Within PW91, Sc3In2GaN6 [R3, #146] (remark: doubtful: it includes the strain energy of another functional's geometry) is found to have a formation energy of -0.9 eV atom⁻¹.